First-principles data

With r2SCANh, we obtain for Mg3Li2Si2 in R3m, no. 160 a high-frequency dielectric constant ε_∞ of 13.23, a lowest zone-centre optical mode frequency of 137 1/cm and a highest zone-centre vibrational frequency including the LO shift of 403 1/cm.
With r2SCAN+rVV10, from the optical spectrum, we obtain for InAu4Sb3 in Cmmm, no. 65 a free-carrier plasma energy of 7.95 eV.
With r2SCAN meta-GGA, we obtain for Cd2Au3Ba (011) in Pnma, no. 62 a surface energy of 0.69 J/m2.
With r2SCANh, we obtain for MoSb14O24 in P1, no. 1 a computed minimum direct band gap of 3.95 eV, a computed E_g^SOC of 3.90 eV, a crystal density of 5.10 g/cc and an energy relative to competing phases of 63 meV per atom.
With r2SCAN+rVV10, we obtain for IrBa2Li in R3m, no. 160 a total magnetic moment per atom of 0.00 μB per atom.
As measured, CaSeO4 (I41/a) has a density of 3.93 g/cm³ (tetragonal). Calculations on CaSeO4 in I41/a, no. 88 with r2SCAN+rVV10 yield a crystal density of 4.15 g/cc, an energy relative to competing phases of -124 meV per atom and an atomization energy per atom of 4.60 eV/atom.
Calculations on SnMgAg2Te4 in I-4, no. 82 with HSE06+D3 yield a total magnetic moment per atom of 0.00 μB per atom.
With r2SCAN meta-GGA, we obtain for RuNi3Si4 in Pm, no. 6 an elastic shear modulus of 108 GPa and a tensile modulus of 275 GPa.
Calculations on TaNdCa2O6 in Pc, no. 7 with DD-RSH-CAM (remark: 4f levels left out) yield a computed VBM–CBM gap of 7.39 eV.
With r2SCAN meta-GGA, we obtain for Co19Pr5B6 in P6/mmm, no. 191 an E_form of -0.14 eV/atom.
Calculations on InSb2Te (110) in P4/mmm, no. 123 with r2SCAN+rVV10 yield a surface energy of 0.40 J/m2.
With r2SCAN meta-GGA, we obtain for NpCd3O6 in R-3, no. 148 (remark: the magnetic order is undecided) a total magnetic moment per atom of 0.00 μB per atom.
With r2SCAN meta-GGA, we obtain for Ga3IrY3 in Cmcm, no. 63 (remark: the magnetic order is undecided) a total magnetic moment per atom of 0.06 μB per atom.
Calculations on Pb2P2S6 in P21/c, no. 14 with r2SCAN+rVV10 yield a bulk modulus of 38 GPa.
With r2SCAN+rVV10, we obtain for GaZnAgTe3 in C2221, no. 20 a crystal density of 5.87 g/cc, an energy relative to competing phases of 8 meV per atom and an atomization energy per atom of 2.92 eV/atom.
Calculations on AgNbZr in P4/nmm, no. 129 with r2SCAN meta-GGA yield an elastic shear modulus of 45 GPa and a tensile modulus of 120 GPa.
Calculations on ZnRh5Sc2B2 in P4/mbm, no. 127 with r2SCAN+rVV10 yield an elastic shear modulus of 94 GPa and a tensile modulus of 245 GPa.
Calculations on SiS in Cmc21, no. 36 with r2SCAN+rVV10 yield a total magnetic moment per atom of 0.00 μB per atom.
Calculations on TaTiSbO6 in P-1, no. 2 (gap: G0W0, wavelength: 365, pitch: 164, height: 292) with r2SCAN with the gap of G₀W₀@r2SCAN, with independent particles yield a film refractive index at 365 nm of 2.45 and an imaginary part of the film's refractive index at 365 nm of 0.00.
Experiment gives La2Hf2O7 (pyrochlore, Fd-3m) a static permittivity of 22 (298 K, approximate, 25 nm epitaxial film on Si(001), high frequency, C-V accumulation capacitance). With DFT (PBEsol), we obtain for pyrochlore La2Hf2O7 in Fd-3m a static relative permittivity of 27.8.
Calculations on AlIn2Sb3 in I-4m2, no. 119 with HSE06 hybrid DFT yield a computed minimum direct band gap of 0.85 eV.
Calculations on ZrTiInN in P-3m1 with r2SCAN meta-GGA (remark: without scattering by electrons; metallic, and in good metals electrons carry most of the heat; the lattice part leaves out scattering by electrons, so may be too high) yield a κ_lat along the a axis at 300 K from the phonon Boltzmann equation in r2SCAN of 17.66 W/m·K, a lattice thermal conductivity along the b axis at 300 K (BTE, r2SCAN) of 17.66 W/m·K, a phonon thermal conductivity along the c axis at 300 K from r2SCAN Boltzmann transport calculations of 6.45 W/m·K, an isotopically pure average lattice thermal conductivity at 300 K (r2SCAN, BTE) of 14.95 W/m·K and a κ_L along the highest-κ direction at 300 K (r2SCAN, BTE) of 17.66 W/m·K.
Calculations on Th2C in Fd-3m with r2SCAN meta-GGA (remark: the magnetic order is undecided) yield a total magnetic moment per atom of 0.19 μB per atom.
With r2SCAN meta-GGA, we obtain for MnMoV4 (102) in P4/mmm, no. 123 a surface energy of 2.66 J/m2.
Calculations on the (011) surface of Eu2SiO4 in P21/c with r2SCAN meta-GGA yield a surface energy of 0.77 J/m2.
When ZrO2 (monoclinic, P21/c) is measured, the mean surface energy is 1.9 J/m² (surface enthalpy, derived from experimental data). With r2SCAN meta-GGA, we obtain for ZrO2 (210) in Pca21, no. 29 a surface energy of 1.44 J/m2.
Calculations on Fe12Gd2P7 in Pm, no. 6 with r2SCAN meta-GGA (remark: the magnetic order is undecided) yield a largest atomic magnetic moment of 7.04 μ_B, a spontaneous magnetization of 0.40 T, a magnitude of the spin polarization at the Fermi level of 18 % and a lowest energy among non-FM spin configurations, referenced to FM of -38 meV per magnetic atom.
With HSE06 hybrid DFT, we obtain for V2HfO7 in Pa-3, no. 205 a computed minimum direct band gap of 4.17 eV.
With r2SCAN meta-GGA, we obtain for Ni4CuSe8 in F-43m, no. 216 an elastic shear modulus of 25 GPa and a tensile modulus of 66 GPa.
With r2SCAN meta-GGA, we obtain for the (100) surface of LiRhGeO4 in Imma a surface energy of 1.51 J/m2.
Calculations on Cu2InGaTe4 in I-4 with perturbation theory (r2SCAN) yield a high-frequency dielectric constant used as input to AMSET of 11.6.
With DFT (PBEsol), we obtain for Zr2NiAl3 in R-3m a total magnetic moment per atom of 0.00 μB per atom.